Computed values

crystal & space group & case & theory & remark & formation enthalpy [eV] \\
\hline
ZnCd$_{5}$S$_{5}$Se & Cm & neutral Li interstitial, 36 atoms per supercell, pure elements as reference & MACE-MPA-0 (machine-learned potential) & - & -0.62 \\
Ir-Rh-In compound IrRhIn$_{2}$ & P4/mmm & neutral missing Rh atom, 32 atoms per supercell, pure elements as reference & PET-MAD-S 1.6 (machine-learned potential) & - & 0.62 \\
BiTi$_{4}$N$_{2}$S & P$\bar{6}$m2 & neutral Ti-on-Bi antisite defect, 32 atoms per supercell, pure elements as reference & r2SCAN & - & -0.02 \\
Zr-In compound ZrIn$_{6}$ & Fm$\bar{3}$m & neutral In-on-Zr antisite defect, 28-atom simulation cell, In-rich chemical potentials & SevenNet-0 (machine-learned potential) & - & 0.78 \\
Sc-Ta-Fe compound ScTaFe$_{4}$ & F$\bar{4}$3m & neutral Ta-on-Sc antisite defect, 24 atoms per supercell, pure elements as reference & r2SCAN+rVV10 & - & 0.28 \\
double perovskite La$_{2}$MgGeO$_{6}$ & - & neutral Mg-on-La antisite defect, 30 atoms per supercell, pure elements as reference & r2SCAN & - & 5.93 \\
cadmium zinc oxide CdZnO$_{2}$ & I$\bar{4}$2d & neutral missing Zn atom, 32 atoms per supercell, pure elements as reference & HSE06 & doubtful: it includes the strain energy of another functional's geometry & 6.98 \\
SrNbO3 & R-3c & neutral O vacancy, 40-atom cell, from the pure elements & PBEsol & doubtful & 6.04 \\
NiCsC$_{2}$N$_{2}$Cl & I4/mmm & neutral Ni self-interstitial, 28 atoms per supercell, pure elements as reference & PET-OMat-S (machine-learned potential) & - & 1.66 \\
tantalum niobium phosphide TaNb$_{2}$P$_{3}$ & Cm & neutral H interstitial, 48 atoms per supercell, pure elements as reference & LDA & doubtful: it includes the strain energy of another functional's geometry & -0.68 \\
Ti2TaGe2 & P4/mbm & neutral Ti vacancy, 30-atom cell, from the pure elements & MACE-MPA-0 (machine-learned potential) & - & 2.77 \\
magnesium tin zinc oxide MgSn$_{2}$ZnO$_{4}$ & Pm & neutral Mg-on-Sn antisite defect (site 1 of 2), 32 atoms per supercell, pure elements as reference & TM & doubtful: it includes the strain energy of another functional's geometry & -1.95 \\
Mn3Pt5 & P2/m & neutral H interstitial, 32-atom cell, Mn-rich & PBEsol & - & 0.27 \\
Ge$_{11}$C & C2 & neutral missing Ge atom (site 3 of 6), 24-atom simulation cell, Ge-rich chemical potentials & PBEsol & - & 0.68 \\
Ta-W-Mo compound TaWMo$_{5}$ & I4mm & neutral missing Mo atom (site 5 of 5), 35 atoms per supercell, pure elements as reference & SG4 & doubtful: it includes the strain energy of another functional's geometry & 3.92 \\
hafnium platinum antimonide Hf$_{2}$Pt$_{9}$Sb & P4/mmm & neutral missing Pt atom (site 2 of 4), 24 atoms per supercell, pure elements as reference & optB88-vdW & doubtful: it includes the strain energy of another functional's geometry & 1.80 \\